Simulation summary

| compound | case | functional | remark | result |
|---|---|---|---|---|
| hydrolysis of the In–P bond in the InP cluster model In(OH)2(H2O)-PH2 by H2O in aqueous solution | no further explicit waters, etchant at 1 mol/L, hydrolysis | ωB97M-V/SMD//B3LYP-D4 | this method missed its lab check; the change with temperature is unreliable; the metal has fewer neighbors than in many solids, so may react far more easily than its film; the metal may hold too few waters; ωB97M-V's barriers on metals are below measured ones | Gibbs free energy barrier at 80 °C (largest rise from the reactants or any preceding minimum) 115.9 kJ/mol; log10(k_Eyring/s⁻¹) per bond at 80 °C in pure water -4.3; Gibbs free energy barrier at 160 °C (largest rise from the reactants or any preceding minimum) 124.8 kJ/mol; log10(k_Eyring/s⁻¹) per bond at 160 °C in pure water -2.1 |
| Al-N bond breaking by HF(aq) in AlN modeled as an AlCl2(H2O)-NHAl(OH)2(H2O) cluster | 3 further explicit waters, etchant at 1 mol/L, a path on which the metal first binds the new group | ωB97M-V/SMD//B3LYP-D4 | this method missed its lab check; the change with temperature is unreliable; the metal has fewer neighbors than in many solids, so may react far more easily than its film; the metal may hold too few waters; ωB97M-V's barriers on metals are below measured ones; forms with a further bridge, which can be much lower, were left out | Gibbs free energy barrier at 80 °C (largest rise from the reactants or any preceding minimum) 63.4 kJ/mol; base-10 logarithm of the per-bond Eyring rate in s⁻¹ at 80 °C and an etchant concentration of 1 mol L⁻¹ 3.5 |
| Si(OH)3-F + H3O⁺(aq) (acid hydrolysis, Si–F cleavage) | 2 further explicit waters, etchant at 1 mol/L, associative path | ωB97M-V/SMD//B3LYP-D4 | this method missed its lab check; the change with temperature is unreliable; probably too high, as the hydronium must stay beside the bond | Gibbs free energy barrier at 80 °C (largest rise from the reactants or any preceding minimum) 96.5 kJ/mol; base-10 logarithm of the per-bond Eyring rate in s⁻¹ at 80 °C and an etchant concentration of 1 mol L⁻¹ -1.4; Gibbs free energy barrier at 160 °C (largest rise from the reactants or any preceding minimum) 109.4 kJ/mol; base-10 logarithm of the per-bond Eyring rate in s⁻¹ at 160 °C and an etchant concentration of 1 mol L⁻¹ -0.2 |
| oxidation by H2O2(aq) combined with F⁻ of the germanium-silicon bond in the Ge(SiH3)2(OH)-SiH3 cluster used to model SiGe | 3 further explicit waters, etchant at 1 mol/L, its parts already together, multistep oxidation | ωB97M-V/SMD//B3LYP-D4 | this method missed its lab check; the change with temperature is unreliable; ωB97M-V's barriers for Ge and SiGe are far above those from measured etch rates | Gibbs free energy barrier at 80 °C (largest rise from the reactants or any preceding minimum) 79.5 kJ/mol; common logarithm of the transition-state theory (TST) rate per bond per second with 1 molar pre-associated etchant at 80 °C 1.1 |